| Formula | Space group | System | Functional | Remark | Result |
|---|---|---|---|---|---|
| Ta<sub>4</sub>PTe<sub>4</sub> | P4/mcc | - | DFT (PBEsol) | - | magnetization M 0.0 μ_B/atom |
| ScVGeH | I4/mmm | - | r2SCAN meta-GGA | - | ρ(300 K) for 8 nm × 8 nm wire from r2SCAN 35.7 uOhm cm |
| ThP2 | P21/m | - | r2SCAN meta-GGA | - | magnetization M 0.0 μ_B/atom |
| MgPd<sub>3</sub> intermetallic | Pm-3m | - | a learned potential, Reuss's bound at 300 K, on a structure that the potential relaxed and DFT didn't | - | Reuss-averaged bulk modulus B<sub>R</sub> at 300 K (ML potential) 142.2 GPa |
| Sb<sub>3</sub>AsO<sub>6</sub> | P-1 | - | HSE06 hybrid DFT | - | calculated energy gap 3.3 eV |
| SrAu<sub>2</sub>Bi<sub>2</sub> intermetallic | P2<sub>1</sub>/m | - | DFT (PBE) | - | magnetization M 0.0 μ_B/atom |
| strontium calcium gold oxide (Sr<sub>3</sub>Ca<sub>2</sub>Au<sub>2</sub>O<sub>8</sub>) | Fmmm | - | r2SCAN meta-GGA | without LO-TO splitting | highest Γ-point phonon frequency 617 cm-1 |
| BiB3SeS5 | P21/c | - | r²SCAN+rVV10 | - | atomic volume 23 Å³ per atom |
| Rb<sub>4</sub>Au<sub>7</sub>Sn<sub>2</sub> intermetallic | R-3m | - | r2SCAN meta-GGA | - | magnetization M 0.0 μ_B/atom |
| cubic Laves phase BiAu<sub>2</sub> | - | - | DFT (PBEsol) | - | coherence length ξ of the defect-free superconductor 2097 nm; λ × mean-squared phonon energy 21 meV²; London magnetic penetration depth of the defect-free crystal 57 nm; logarithmic average phonon frequency ω<sub>log</sub> 5.4 meV |
| manganese iron nitride (Mn<sub>2</sub>Fe<sub>2</sub>N) | P4/mmm | - | r2SCAN meta-GGA | - | magnetization M 2.5 μ_B/atom |
| YZn<sub>5</sub> intermetallic | P6/mmm | - | r²SCAN+rVV10 | - | ΔH<sub>f</sub> -0.3 eV per atom |
| lead magnesium fluoride (PbMgF<sub>6</sub>) | R-3 | - | r²SCAN+rVV10 | - | ε<sub>s</sub> 6 |
| NaLaGeSe4 | Ama2 | - | at 0 K, r²SCAN+rVV10 | - | largest component of the clamped Pockels tensor 6.79 pm/V; clamped (n³r)_max 112.1 pm/V; maximum clamped n³r/ε (ε along the applied field) 8.83 pm/V |
| Li4Br3Cl | Pm-3m | - | HSE06 hybrid DFT | - | calculated minimum direct band gap 6.63 eV |
| SmCo2Be2 | C2/m | - | r2SCAN meta-GGA | 4f moments left out | highest magnetic moment on any atom 1.36 μB; volume magnetization μ<sub>0M</sub> 0.00 T; absolute DOS spin polarization at E<sub>F</sub> 0.0 % |
| BaP<sub>2</sub>TeO<sub>8</sub> | C2/m | - | r2SCAN meta-GGA | - | atomic volume 15 Å³ per atom |
| Sr2ScVO6 | C2/m | - | r²SCAN, of the electrons alone, at long wavelengths | - | refraction index 2.388; n<sub>max</sub> − n<sub>min</sub> 0.002 |
| skutterudite Os<sub>4</sub>LaAs<sub>12</sub> | - | - | r2SCAN meta-GGA | - | atomic volume 19 Å³ per atom |
| lanthanum bismuth niobium oxide (LaBiNb<sub>2</sub>O<sub>8</sub>) | C2 | - | r²SCAN+rVV10 | - | density ρ 6.91 g cm⁻³; energy relative to competing phases 57 meV atom⁻¹; crystal binding energy relative to isolated atoms 6.45 eV per atom |
| Pb<sub>2</sub>AgSbTe<sub>4</sub> | Cmmm | temperature: 300 | PET-OMAD, anharmonic (SCPH), at 300 K (on a structure that the potential relaxed and DFT didn't) | - | MLIP-based SCPH volume V at T = 300 K 31.08 Å³ per atom |
| potassium cobalt hydride (K<sub>2</sub>CoH<sub>5</sub>) | P4/mmm | - | HSE06 hybrid DFT | - | calculated minimum direct band gap 3.26 eV |
| Th<sub>2</sub>CH<sub>3</sub> | P-3m1 | - | r2SCAN meta-GGA | - | r2SCAN logarithmically averaged phonon energy ħω_log 22.1 meV; London magnetic penetration depth of the defect-free crystal 66 nm; intrinsic coherence length ξ<sub>0</sub> from r²SCAN 22 nm; relative width of the superconducting gap distribution on the Fermi surface (r2SCAN functional) 26 %; twice the first moment of the Eliashberg function α²F(ω) in r2SCAN 1533 meV² |
| yttrium vanadium boride (YVB<sub>4</sub>) | Cmmm | - | r2SCAN meta-GGA | - | ΔH<sub>f</sub> -0.8 eV per atom |